When N_C in hexagonal InNbTiC (P-6m2) (1 of 8 replaced) is calculated with DFT-PBE, the electronic density of states near the Fermi level (within about 0.4 eV) is 0.410 states/eV per atom.

When hexagonal Bi2Mn2Ba2O (P6_3/mmc) is calculated with RPBE (remark: not the ground state), the electronic density of states near the Fermi level (within about 0.4 eV) is 0.306 states/eV per atom, the spin polarization around the Fermi energy is -27.66 % and the largest local spin magnetic moment μ_spin is 4.522 Bohr magnetons.

We ran SCAN on Pt and found that its electronic density of states near the Fermi level (within about 0.4 eV) is 1.419 states/eV per atom, its direction-averaged Drude plasma frequency is 9.136 eV and its product of resistivity and electron mean free path, averaged over directions is 3.518 10⁻¹⁶ Ω m². As measured, Pt (Fm-3m) has a plasma energy of 5.15 eV (fcc, optical).

We ran BLYP on Hg_Cd in orthorhombic Sn2CdAg5 (Pmm2) (1 of 4 replaced) and found that its electronic density of states near the Fermi level (within about 0.4 eV) is 0.272 states/eV per atom.

We ran DFT-PBE on neutral Si_i in orthorhombic PtSi (Pnma) (supercell size: 32 atoms) and found that its electronic density of states near the Fermi level (within about 0.4 eV) is 0.313 states/eV per atom.

We ran DFT-PBEsol on rhombohedral Ga3TiO6 (R3) (remark: doubtful) and found that its electronic density of states near the Fermi level (within about 0.4 eV) is 0.327 states/eV per atom and its spin polarization around the Fermi energy is 88.38 %.

When Mo_Ta in trigonal TaSi2 (P3_112) (1 of 9 replaced) is calculated with DFT-PBEsol, the electronic density of states near the Fermi level (within about 0.4 eV) is 0.304 states/eV per atom.

When neutral V_Se (site 2 of 4) in monoclinic MoNb3S4Se4 (Pm) (supercell size: 24 atoms) is calculated with DFT (LDA) (remark: doubtful), the electronic density of states near the Fermi level (within about 0.4 eV) is 0.561 states/eV per atom.

When orthorhombic AgIrRu2 (Pmmm) is calculated with WC, the electronic density of states near the Fermi level (within about 0.4 eV) is 1.205 states/eV per atom.

We ran AM05 on Cd_Sn in hexagonal BiSnCu2 (P-6m2) (1 of 8 replaced) and found that its electronic density of states near the Fermi level (within about 0.4 eV) is 0.399 states/eV per atom.

When Mo substituting for Ta (site 3 of 3) in Ta5NbC6 (Pmmm) (10% Mo) is calculated with vdW-DF2, the electronic density of states near the Fermi level (within about 0.4 eV) is 0.365 states/eV per atom.

We ran DFT-PBEsol on a substitutional Ba impurity at the Th site in CaBe2Ge2-type Ni₂ThP₂ (x_Ba = 25%) and found that its electronic density of states near the Fermi level (within about 0.4 eV) is 0.409 states/eV per atom.